{"compound": "iron(II,III) oxide", "space_group": "Imma", "system": "element: Fe", "method": "r2SCAN+U", "Fe EFG Vzz [10²¹ V/m²]": 17.86, "field-gradient asymmetry (Vxx − Vyy)/Vzz at the Fe nucleus": 0.21}